Calculated properties

Crystal, Method, Remark, Result
non-crystalline tungsten-zirconium (76 at.% W and 24 at.% Zr), r²SCAN, a learned potential made the glass, volumetric mass density 14.91 g/cm^3; average atomic coordination 12.7; average bond length d_avg 2.960 Å; formation energy per atom (E_form) 0.329 eV per atom
non-crystalline cobalt-yttrium (86 at.% Co and 14 at.% Y), r²SCAN, a learned potential made the glass, volumetric mass density 7.811 g/cm^3; average atomic coordination 12.2; average bond length d_avg 2.658 Å; formation energy per atom (E_form) 0.0315 eV per atom
Ge₁₈.₃W₆.₈Hf₅.₉O₆₈.₉ glass, r2SCAN+rVV10, a learned potential made the glass, volumetric mass density 4.981 g/cm^3; Young modulus 48.1 GPa; average cation coordination 4.59; average bond length d_avg 1.852 Å; formation energy per atom (E_form) -2.18 eV per atom
amorphous As40Si29Te31, r2SCAN+rVV10, a learned potential made the glass, volumetric mass density 4.447 g/cm^3; Young modulus 30.1 GPa; average atomic coordination 2.99; average bond length d_avg 2.486 Å; formation energy per atom (E_form) 0.0564 eV per atom